Simulation summary

With r2SCAN+rVV10, we obtain for the (100) facet of ruthenium(IV) oxide (space group C2/m, monoclinic) (20.7-Å-thick slab) a work function of 5.80 eV. Experimentally, RuO2 (P42/mnm) has a work function of 4.9 eV.

Calculations on the (100) facet of NbSiC<sub>2</sub> (space group Pmn2<sub>1</sub>, orthorhombic) (9.5-Å-thick slab) with r²SCAN yield a surface energy of 1.92 J/m2.

Calculations on an indium-on-lead substitution (6-fold site) in ordered PbS<sub>0.5</sub>Te<sub>0.5</sub> (space group Pmc2<sub>1</sub>, orthorhombic) (site fraction 1/16) with r²SCAN yield a substitution energy of 0.56 eV.

With r²SCAN, we obtain for the (110) facet of MgW<sub>4</sub>Ir<sub>5</sub> (space group P4/mmm, tetragonal) (7.9-Å-thick slab) a surface energy of 3.28 J/m2.